Within DFT-r2SCAN, Zr2CoPtCu2Al2 [P-4m2] is found to have a density of states within about 0.2 eV of the Fermi level of 0.620 states/eV per atom. orthorhombic CoHf4 [Ibam] was studied in BLYP, where its density of states within about 0.2 eV of the Fermi level equals 1.164 states/eV per atom. Within DFT-HSE06, tetragonal AuHfSi2 [P4/nmm] (remark: doubtful: the k-mesh, or the interpolation on it, may be too coarse) is found to have a density of states within about 0.2 eV of the Fermi level of 0.367 states/eV per atom. TaRu2CrN4 [R3m] was studied in BEEF-vdW, where its density of states within about 0.2 eV of the Fermi level equals 0.370 states/eV per atom, its spin polarisation near the Fermi level equals 95.02 % and its largest spin moment on one atom equals 2.767 μB. orthorhombic Ag3Pt3La2 [Amm2] (ε_biax = +3.6% in the (001) plane, all other strains zero) was studied in DFT-r2SCAN, where its density of states within about 0.2 eV of the Fermi level equals 0.464 states/eV per atom, its energy relative to the unstrained cell equals 34.64 meV/atom and its mean in-plane stress, positive in tension equals 6.497 GPa. Within r2SCAN+rVV10, Ni3Au [P63/mmc] (on the lattice of Ni3In) is found to have a density of states within about 0.2 eV of the Fermi level of 1.169 states/eV per atom, a spin polarisation near the Fermi level of -73.20 % and a largest spin moment on one atom of 0.719 μB. Within DFT-PBEsol, rhombohedral Mo2TaN3 [R32] is found to have a density of states within about 0.2 eV of the Fermi level of 0.501 states/eV per atom, a shear modulus (Hill average) of 201.2 GPa, a Young's modulus (Hill average) of 511.1 GPa, an elastic constant C11 of 639.0 GPa, an elastic constant C12 of 193.9 GPa and an elastic constant C13 of 227.1 GPa. Within DFT-HSE06, hexagonal GaNiAgSc [P-6m2] is found to have a density of states within about 0.2 eV of the Fermi level of 0.356 states/eV per atom. Zr3Se5Te [R3] (-3% biaxial strain in the (0001) plane) was studied in SCAN, where its density of states within about 0.2 eV of the Fermi level equals 0.061 states/eV per atom. trigonal AgRu4Ir [P3m1] was studied in DFT-r2SCAN, where its density of states within about 0.2 eV of the Fermi level equals 0.851 states/eV per atom, its shear modulus (Hill average) equals 119.2 GPa, its Young's modulus (Hill average) equals 311.1 GPa, its elastic constant C11 equals 531.6 GPa, its elastic constant C12 equals 175.9 GPa and its elastic constant C13 equals 142.6 GPa. ZrCrIr6 [P4/mmm] was studied in DFT-PBEsol, where its density of states within about 0.2 eV of the Fermi level equals 0.679 states/eV per atom, its spin polarisation near the Fermi level equals 24.51 % and its largest spin moment on one atom equals 0.890 μB. Within optB88-vdW, orthorhombic YGe3 [Cmcm] is found to have a density of states within about 0.2 eV of the Fermi level of 0.323 states/eV per atom.